First-principles data

formula & space group & case & theory & remark & result \\
\hline
Pb-doped polar orthorhombic ZrO$_2$ (Pca2₁) with Pb on 3.12% of cation sites and charge-compensating vacancies on 1.56% of O sites & - & cell relaxed to zero stress, single Zr$_{31}$PbO$_{63}$ SQS, all units switched together through Pbcm, oxygen penetrating the cation planes & HSE06 on r²SCAN+rVV10 geometries & - & calculated energy band gap (at the transition state) 4.14 eV \\
monoclinic P21/c ZrO$_2$ with uncompensated V_O on 3.12% of the O sites & - & lattice-matched to the (001) plane of the polar phase at 0% biaxial strain, in its own lowest-energy orientation, Zr$_{32}$O$_{62}$ supercell & r²SCAN+rVV10 & not checked against measurements & calculated energy band gap (counting any defect levels) 0.98 eV \\
orthorhombic LaInO3 & Pnma & - & DD-PBE0 on r²SCAN+rVV10 geometries & - & calculated energy band gap 4.71 eV \\
wurtzite Al0.75Sc0.25N with La on 8.33% of the cation sites & - & (0001) film at -2% biaxial strain, one quasi-random Al32Sc12La4N48 cell & HSE06 on r²SCAN+rVV10 geometries & this method missed its lab check & calculated energy band gap (counting any defect levels) 3.85 eV \\
polar orthorhombic (Pca21) Hf0.5Zr0.5O2 with Ti on 18.8% of the cation sites & - & stress-free, one quasi-random Hf13Zr13Ti6O64 cell & hybrid DFT (HSE06) & not checked against measurements & calculated energy band gap (counting any defect levels) 4.66 eV \\
Ga-doped monoclinic ZrO$_2$ (P21/c) with Ga on 6.25% of cation sites and charge-compensating vacancies on 1.56% of O sites & - & in-plane lattice fixed to the polar phase's (111) plane at +1% biaxial strain, most stable orientation of this phase, one Zr$_{30}$Ga$_2$O$_{63}$ special quasirandom structure & DFT (LDA) & not checked against measurements & calculated energy band gap (counting any defect levels) 3.52 eV \\
halite-type Zn$_{0.67}$Mg$_{0.33}$O with beryllium replacing 16.7% of the host cations & - & unstressed, disorder represented by a single Zn$_{24}$Mg$_{16}$Be$_8$O$_{48}$ quasirandom cell & HSE06 on r²SCAN+rVV10 geometries & this method missed its lab check & calculated energy band gap (counting any defect levels) 3.74 eV \\
m-phase ZrO$_2$ (P21/c) containing yttrium at 6.25% and tantalum at 6.25% of all cations & - & in-plane lattice fixed to the polar phase's (001) plane at +2% biaxial strain, most stable orientation of this phase, one Zr$_{28}$Y$_2$Ta$_2$O$_{64}$ special quasirandom structure & HSE06 on r²SCAN+rVV10 geometries & not checked against measurements & calculated energy band gap (counting any defect levels) 5.11 eV \\
Ga-doped rutile TiO$_2$ with 2 Ga replacing Ti and 2 interstitial H per 8 formula units & - & minimum-energy configuration among those examined, symmetry P1, at zero applied stress & r²SCAN+rVV10 & not checked against measurements & calculated energy band gap 2.83 eV \\
an antiparallel bilayer of PtS2 on GaS in AbbA CbA stacking & - & sites lettered from the bottom, anions in capitals, strained to a common lattice & HSE06 on r²SCAN+rVV10 geometries & not checked against measurements & calculated energy band gap 2.22 eV \\
Ruddlesden-Popper Sr3Ti2O7 with 2 La for Sr and 2 Sc for Ti in 2 formula units & - & lowest arrangement found, stress-free, space group P-1 & HSE06 on r²SCAN+rVV10 geometries & not checked against measurements & calculated energy band gap 4.62 eV \\
wurtzite AlN alloyed with Zn and Mo at 25% and 8.33% of the cation sites, respectively & - & unstressed, disorder represented by a single Al$_{32}$Zn$_{12}$Mo$_4$N$_{48}$ quasirandom cell & hybrid DFT (HSE06) & this method missed its lab check & calculated energy band gap (counting any defect levels) 0.97 eV \\